First-principles data

Hg2BeTe3 [Cmc21, orthorhombic] by r2SCAN meta-GGA => density 7.22 g/cc, E_compound − E_competing phases 18 meV/atom, atomisation energy per atom 2.19 eV atom⁻¹
Y3CBi [Cmmm, orthorhombic] by r2SCAN meta-GGA => density 6.66 g/cc, E_compound − E_competing phases -4 meV/atom, atomisation energy per atom 5.16 eV atom⁻¹, Fermi-level density of states 0.50 per eV per atom
chalcopyrite BeGeN2 by r2SCAN meta-GGA => density 4.95 g/cc, E_compound − E_competing phases -158 meV/atom, atomisation energy per atom 5.07 eV atom⁻¹
Pt4Cu3Sn [I4/mmm, tetragonal] by r2SCAN meta-GGA => density 15.70 g/cc, E_compound − E_competing phases -8 meV/atom, atomisation energy per atom 5.01 eV atom⁻¹, Fermi-level density of states 0.34 per eV per atom